Computed values

* Ni in Fm-3m, +1.5% biaxial strain in the (110) plane: SevenNet-0 (machine-learned potential) energy relative to the unstrained cell 5.639 meV/atom, mean in-plane stress, positive in tension 5.537 GPa
* Sn4SO7 in No. 146, +1.5% shear strain between [0001] and [1-100]: DFT-PBEsol energy relative to the unstrained cell 0.628 meV/atom, shear stress 1.110 GPa
* Pb3SnTe4 in C2/m, +1% biaxial strain in the (001) plane, other dimensions held: GFN1-xTB (tight binding) energy relative to the unstrained cell 4.680 meV/atom, mean in-plane stress, positive in tension 2.544 GPa
* RbKMoCl4Br2 in C2, +2.4% uniaxial strain along [001], other dimensions held: MACE-MPA-0 (machine-learned potential) energy relative to the unstrained cell 0.911 meV/atom, uniaxial stress, positive in tension 0.352 GPa
* Cr2C in No. 70, -4.5% biaxial strain in the (001) plane, other dimensions held: DFT-r2SCAN (remark: doubtful) energy relative to the unstrained cell 103.2 meV/atom
* CoFe6Mn in No. 123, -1.5% uniaxial strain along [001]: MEAM (force field) energy relative to the unstrained cell 1.141 meV/atom, uniaxial stress, positive in tension -2.107 GPa
* BiAg6Au2 in No. 71, +0.75% shear strain between [100] and [001]: DFT-r2SCAN energy relative to the unstrained cell 0.122 meV/atom, shear stress 0.273 GPa
* PtSrH4 in No. 71, +3.38% shear strain between [001] and [100]: PET-OMat-S (machine-learned potential) energy relative to the unstrained cell 0.490 meV/atom, shear stress 0.358 GPa
* rock-salt YN in No. 225, +1.5% uniaxial strain along [001]: DFT-PBEsol energy relative to the unstrained cell 2.932 meV/atom, uniaxial stress, positive in tension 4.348 GPa
* kesterite SnZnCu2Se4 in No. 82, +1.5% biaxial strain in the (110) plane: DFT-PBEsol energy relative to the unstrained cell 3.413 meV/atom, mean in-plane stress, positive in tension 1.657 GPa
* Nb6CuAsP in P-6, +2.4% biaxial strain in the (0001) plane, other dimensions held: PET-MAD-S 1.6 (machine-learned potential) energy relative to the unstrained cell 23.36 meV/atom, mean in-plane stress, positive in tension 8.745 GPa
* Sn5SSe3Te in No. 107, +1% uniaxial strain along [001]: PET-OMAD-S (machine-learned potential) energy relative to the unstrained cell 0.651 meV/atom, uniaxial stress, positive in tension 0.730 GPa
* AlAsSSe3 in No. 1, -0.8% uniaxial strain along [010]: OFR2 energy relative to the unstrained cell 0.128 meV/atom, uniaxial stress, positive in tension -0.121 GPa
* Ge3Si3N8 in No. 146, -1.5% biaxial strain in the (0001) plane: PET-MAD-S 1.6+D3(BJ) (machine-learned potential) energy relative to the unstrained cell 8.305 meV/atom, mean in-plane stress, positive in tension -8.771 GPa
* PtHf3S2Se6 in No. 10, -0.5% uniaxial strain along [010]: r²SCAN+D3(BJ) energy relative to the unstrained cell 0.280 meV/atom, uniaxial stress, positive in tension -0.697 GPa
* ZrPbO3 in No. 148, +1.5% uniaxial strain along [0001]: SevenNet-0 (machine-learned potential) energy relative to the unstrained cell 0.140 meV/atom, uniaxial stress, positive in tension 0.135 GPa